Computed values

- HfZrO4 (Pc), La on Hf's site next to Ta on Hf's site, polar orthorhombic phase, Hf and Zr in alternate (001) planes, charge -1, spin 1/2, about C1 symmetry, nucleus: La with 8 O at 2.22 to 2.96 Å, part of the defect, 3.79 Å from the atom with the most spin: DD-PBE0 on HSE06 geometries (remark: hardly checked against measurements for such a metal; the isotropic part lacks core polarization) isotropic ¹³⁹La hyperfine coupling a -3.00 MHz, axial ¹³⁹La hyperfine coupling b (A∥ = a + 2b) 0.89 MHz
- A-La₂O₃, Ge-on-La substitution paired with H at an interstitial site, charge +1, spin 1/2, about Cs symmetry, nucleus: La with 7 O at 2.34 to 2.66 Å, 3.45 Å from the atom with the most spin: r2SCAN on HSE06 geometries (remark: this charge is never the stable one; the isotropic part lacks core polarization) isotropic ¹³⁹La hyperfine coupling a 15.4 MHz, axial ¹³⁹La hyperfine coupling b (A∥ = a + 2b) 0.53 MHz
- α-Al2O3 (R-3c), F on O's site next to La on Al's site, charge 0, spin 1/2, about C1 symmetry, nucleus: La with 9 O at 2.15 to 3.05 Å and 1 F at 2.22 Å, part of the defect, 3.09 Å from the atom with the most spin: r2SCAN on HSE06 geometries (remark: this charge is never the stable one; the isotropic part lacks core polarization) isotropic ¹³⁹La hyperfine coupling a 395 MHz, axial ¹³⁹La hyperfine coupling b (A∥ = a + 2b) 36.3 MHz